Calculated properties

Task: estimate the DFT-r2SCAN result for Sc2O3 in P-3m1.
Answer: hole effective mass (harmonic mean over directions) 0.836 m₀

Q: What does SevenNet-0 (machine-learned potential) give for Al2In2ScYN6 in P3m1 (2 + 2 superlattice)?
A: The E_form is -0.8 eV per atom.

Q: What does DFT-PBE give for CrHfN2 in P-3m1?
A: The atomic volume is 11 Å^3/atom.

Q: What does DFT-PBE give for ordered Mg0.25Zn0.25Cd0.5O in Cm (1 + 1 superlattice)?
A: The hole effective mass (harmonic mean over directions) is 0.430 m₀.

Task: estimate the PET-OMAD-S+D3(BJ) (machine-learned potential) result for ordered In0.5Al0.5Sb in R3m.
Answer: atomic volume 31 Å^3/atom

Q: What does PET-OMat-S+D3(BJ) (machine-learned potential) give for a sheet of SbNbC2 (two layers, turned 180°, Sb over Nb)?
A: The interlayer binding energy of the bilayer is 1.100 J m-2.

Q: What does WC give for Hf2ZrCBN in Pm (1 + 1 superlattice) (remark: doubtful: it includes the strain energy of another functional's geometry)?
A: The E_form is -1.2 eV per atom.

Task: estimate the DFT-PBEsol result for Ti2NbZrGe4 in Pmmm (1 + 1 superlattice).
Answer: mean bond length at the Nb site for 12-fold coordination 2.876 Å